BiCd2O2(AsO4) (Cmc21) was studied in r2SCAN meta-GGA, where its atomic volume equals 14.2 A^3/atom.

Within r2SCAN meta-GGA, Zr2N2Se (P-3m1) is found to have an atomic volume of 15.4 A^3/atom.

Within r2SCAN+U, Li2VO(P2O7) (P2_1/c) is found to have an atomic volume of 10.9 A^3/atom.

Within r2SCAN meta-GGA, Cs3HgCl5 (I4/mcm) is found to have an atomic volume of 36.3 A^3/atom.

Na2ZnGeS4 (I-4) was studied in r2SCAN meta-GGA, where its atomic volume equals 22.7 A^3/atom.

Within r2SCAN meta-GGA, SrNbN2 (P4/nmm) is found to have an atomic volume of 15.8 A^3/atom.

RaPb2F6 (Immm) was studied in r2SCAN+rVV10, where its atomic volume equals 18.4 A^3/atom.

Na2HgPb (Cmcm) was studied in r2SCAN meta-GGA, where its atomic volume equals 28.8 A^3/atom.

Within r2SCAN meta-GGA, Cd2ScTaO6 (P2_1/c) is found to have an atomic volume of 12.0 A^3/atom.

Within r2SCAN+rVV10, Ca2Tl6N (P-3m1) is found to have an atomic volume of 25.9 A^3/atom.

Within r2SCAN meta-GGA, RbYH4 (R-3m) is found to have an atomic volume of 16.8 A^3/atom.

Within r2SCAN+rVV10, LiSrP (P6_3/mmc) is found to have an atomic volume of 22.0 A^3/atom.